DFT results

At the PET-OMat-S (machine-learned potential) level, a neutral C interstitial in tetragonal ordered NbW0.5Mo0.5 in P4/mmm, tetragonal (32-atom host supercell, chemical potentials taken from the elemental phases) shows a ΔE_f of 0.23 eV.
According to PET-OMat-S (machine-learned potential), a neutral Au interstitial in Zr4AuGa in P4/mcc (24-atom cell, from the pure elements) has a ΔE_f of 1.64 eV.
At the BLYP level, a neutral P vacancy defect in orthorhombic LiMnPO4 (lithium manganese(II) phosphate) in Cmcm, orthorhombic (28-atom host supercell, chemical potentials taken from the elemental phases) (remark: not the ground state; doubtful: it includes the strain energy of another functional's geometry) shows a ΔE_f of 5.62 eV.
According to OFR2, the (11-20) surface of SrIrZn2 in R-3m (10.7 Å film) (remark: doubtful: it includes the strain energy of another functional's geometry) has a surface energy per unit area of 1.17 J/m2.
According to PBEsol+D3(BJ), trigonal I2 Mg2 Se1 in P-3m1, trigonal has an effective mass of electrons of 0.40 m0.
At the PBEsol level, an orthorhombic In2 Pd1 Pt2 Sn1 Y3(010) slab in Amm2, orthorhombic (19.9 Å thin film) (remark: doubtful) shows a near-Fermi-level density of states (DOS, window half-width ≈ 0.2 eV) of 0.570 states/eV per atom.
According to r2SCAN+rVV10, a neutral Y antisite on the Ni site (site 2 of 4) in monoclinic Ag1 Ni8 Y3 in Cm, monoclinic (simulation box of 36 atoms) has a near-Fermi-level density of states (DOS, window half-width ≈ 0.4 eV) of 0.715 states/eV per atom.
At the HSE06 level, Bi substituting for Sb (4-fold site) in Ba2Cu4GeSb3 in C222 (1 in 9) shows a near-Fermi-level density of states (DOS, window half-width ≈ 0.4 eV) of 0.280 states/eV per atom.